We ran BLYP on TaRu2Al (space group Fm-3m) (on the lattice of TaCo2Al) and found that its lowest optical phonon at the zone centre (negative if imaginary) is 200.6 cm⁻¹.

We ran PBEsol on Ga2InAs3 (space group P63mc) and found that its lowest optical phonon at the zone centre (negative if imaginary) is 30.97 cm⁻¹, its mean lattice thermal conductivity at 300 K is 14.89 W/(m K), its lattice thermal conductivity across the c axis at 300 K is 16.64 W/(m K) and its mean lattice thermal conductivity at 300 K with a single isotope of each element is 15.01 W/(m K).

We ran HSE06 on AlKRb2F6 (space group P-3m1) and found that its lowest optical phonon at the zone centre (negative if imaginary) is -36.89 cm⁻¹.

When SnGaZr4C2 (space group P-6m2) is calculated with PBEsol, the lowest optical phonon at the zone centre (negative if imaginary) is 69.67 cm⁻¹, the resistivity from phonons at 300 K (in the basal plane) is 15.60 μΩ cm, the resistivity from phonons at 300 K (along c) is 36.84 μΩ cm, the electron-phonon coupling constant λ is 0.256 and the electrons' mean free path at 300 K is 11.82 nm.

When Zr3Ag (space group I4/mmm) (lattice parameters set to MgZr3 values) is calculated with PET-MAD-S 1.6 (machine-learned potential), the lowest optical phonon at the zone centre (negative if imaginary) is 81.14 cm⁻¹.

We ran PET-MAD-S 1.6 (machine-learned potential) on AlMoTaTi3 (space group I4/mmm) and found that its lowest optical phonon at the zone centre (negative if imaginary) is 76.03 cm⁻¹.

When AuNaRb3ICl2 (space group Pm) (applied [100]–[010] shear of +2.25%) is calculated with r2SCAN, the lowest optical phonon at the zone centre (negative if imaginary) is 28.28 cm⁻¹.

We ran r2SCAN on ordered Pb2MgS1.5Se1.5 (space group C2/m) (lattice parameters set to Pb4Cd2S3Se3 values) and found that its lowest optical phonon at the zone centre (negative if imaginary) is -102.8 cm⁻¹.

When Ga5InSb6 (space group R3) (+2% biaxial strain parallel to (0001)) is calculated with PET-OMAD-S (machine-learned potential), the lowest optical phonon at the zone centre (negative if imaginary) is 37.18 cm⁻¹.

When CdNa2I4 (space group I-42m) is calculated with BEEF-vdW (remark: doubtful: it relaxed to a cell whose proportions differ from the given one's by over 8%), the lowest optical phonon at the zone centre (negative if imaginary) is -45.40 cm⁻¹.

When SnCoMnTi (space group F-43m) (+1.5% biaxial strain parallel to (001)) is calculated with PBEsol, the lowest optical phonon at the zone centre (negative if imaginary) is 210.1 cm⁻¹.

We ran HSE06 on Sr2CaPbTe4 (space group P2/m) (+1.5% uniaxial strain along [001], other dimensions held) and found that its lowest optical phonon at the zone centre (negative if imaginary) is 40.99 cm⁻¹.

When Al4Zn3Sr2Si (space group P-4m2) is calculated with PBEsol, the lowest optical phonon at the zone centre (negative if imaginary) is -55.41 cm⁻¹.

We ran PET-OMAD-S (machine-learned potential) on NbNi3 (space group Pmmn) (-1% uniaxial strain along [010]) and found that its lowest optical phonon at the zone centre (negative if imaginary) is 141.8 cm⁻¹.

When Mg2CdZnO4 (space group P-4m2) is calculated with PBEsol, the lowest optical phonon at the zone centre (negative if imaginary) is 76.47 cm⁻¹, the mean electronic relative permittivity is 4.192 and the long-wavelength refractive index (mean over directions) is 2.047.

We ran PBEsol on KScO2 (space group R3m) and found that its lowest optical phonon at the zone centre (negative if imaginary) is 112.0 cm⁻¹, its mean lattice thermal conductivity at 300 K is 9.315 W/(m K), its lattice thermal conductivity across the c axis at 300 K is 11.02 W/(m K), its lattice thermal conductivity along the c axis at 300 K is 5.916 W/(m K) and its mean lattice thermal conductivity at 300 K with a single isotope of each element is 9.377 W/(m K).

We ran LDA on ordered Cs0.8K0.2H (space group R-3m) and found that its lowest optical phonon at the zone centre (negative if imaginary) is 23.29 cm⁻¹.

When PbLiP (space group P4/nmm) is calculated with PET-OMAD-S+D3(BJ) (machine-learned potential), the lowest optical phonon at the zone centre (negative if imaginary) is 57.21 cm⁻¹, the mean lattice thermal conductivity at 300 K is 1.978 W/(m K), the lattice thermal conductivity across the c axis at 300 K is 2.097 W/(m K), the lattice thermal conductivity along the c axis at 300 K is 1.742 W/(m K) and the mean lattice thermal conductivity at 300 K with a single isotope of each element is 1.986 W/(m K).

We ran HSE06 on MgRuSc2 (space group P4/mmm) (1.5 GPa) and found that its lowest optical phonon at the zone centre (negative if imaginary) is 148.0 cm⁻¹.

When SnMgBr6 (space group R-3) (biaxially strained by +3% in the (0001) plane, cell otherwise fixed) is calculated with r2SCAN+D3(BJ), the lowest optical phonon at the zone centre (negative if imaginary) is 54.39 cm⁻¹, the mean electronic relative permittivity is 4.374 and the long-wavelength refractive index (mean over directions) is 2.091.

We ran SevenNet-l3i5 (machine-learned potential) on GaBa3O4F (space group I4/mcm) and found that its lowest optical phonon at the zone centre (negative if imaginary) is 24.90 cm⁻¹.

We ran SevenNet-0 (machine-learned potential) on Al4ZnSi (space group I41/amd) and found that its lowest optical phonon at the zone centre (negative if imaginary) is 79.86 cm⁻¹.

Measurements on SiC (6H, P63mc) find a thermal conductivity of 4.9 W/(cm K), or 490 W/(m K) (single crystal, in the basal plane, 300 K, n-type, N impurity 1e17 per cm3, longitudinal heat flow). Measurements on unstrained SiC (phase not stated) find a thermal conductivity of 4.9 W/(cm K) (approximate). When 2H-SiC (space group P63mc) (+1.6% uniaxial strain along [1-100]) is calculated with PBEsol, the lowest optical phonon at the zone centre (negative if imaginary) is 252.1 cm⁻¹, the mean lattice thermal conductivity at 300 K is 442.1 W/(m K), the lattice thermal conductivity across the c axis at 300 K is 463.8 W/(m K) and the mean lattice thermal conductivity at 300 K with a single isotope of each element is 496.4 W/(m K).

We ran r2SCAN+rVV10 on SnVS2Se2 (space group P-3m1) and found that its lowest optical phonon at the zone centre (negative if imaginary) is 26.88 cm⁻¹.

We ran r2SCAN on GaAl2As3 (space group I-4m2) (at 1 GPa) and found that its lowest optical phonon at the zone centre (negative if imaginary) is 89.40 cm⁻¹, its mean lattice thermal conductivity at 300 K is 46.24 W/(m K), its lattice thermal conductivity across the c axis at 300 K is 50.39 W/(m K) and its mean lattice thermal conductivity at 300 K with a single isotope of each element is 46.85 W/(m K).

When Hf2TiNbN4 (space group P3m1) is calculated with MACE-MPA-0 (machine-learned potential), the lowest optical phonon at the zone centre (negative if imaginary) is 96.23 cm⁻¹.

When ZrTiZnGa (space group I-4m2) is calculated with PBEsol, the lowest optical phonon at the zone centre (negative if imaginary) is 154.0 cm⁻¹, the resistivity from phonons at 300 K (in the basal plane) is 27.50 μΩ cm, the resistivity from phonons at 300 K (along c) is 71.72 μΩ cm, the electron-phonon coupling constant λ is 0.408 and the electrons' mean free path at 300 K is 4.093 nm.

When Zr3Ga (space group P63/mmc) is calculated with HSE06, the lowest optical phonon at the zone centre (negative if imaginary) is 101.3 cm⁻¹.

We ran PET-OMAD-S+D3(BJ) (machine-learned potential) on ordered AgIn0.5Al0.5Se2 (space group I-4) and found that its lowest optical phonon at the zone centre (negative if imaginary) is 10.01 cm⁻¹.

We ran r2SCAN on MgSr5S6 (space group C2/m) and found that its lowest optical phonon at the zone centre (negative if imaginary) is 88.56 cm⁻¹.

We ran r2SCAN on RuKSe2 (space group R3m) and found that its lowest optical phonon at the zone centre (negative if imaginary) is 107.0 cm⁻¹.

We ran PET-OMat-S (machine-learned potential) on CoGe2 (space group Pnnm) and found that its lowest optical phonon at the zone centre (negative if imaginary) is 59.60 cm⁻¹.